Computed values

Calculations on Sn2(PO4)Cl (space group Ama2) with hybrid DFT (HSE06) yield a theoretical band gap of 3.5 eV. Calculations on CuAl (space group P213) with DFT (r2SCAN) yield a theoretical band gap of 0.0 eV. As measured, CuAl (C2/m) has a band gap of 0 eV (metallic, no gap). Calculations on PuFe₂Si₂ (space group C2/m, no. 12) with DFT (r2SCAN) yield a theoretical band gap of 0.0 eV. With hybrid DFT (HSE06), we obtain for Ba₆RhAs₂Cl₃ (space group C2/m, no. 12) a theoretical band gap of 2.0 eV.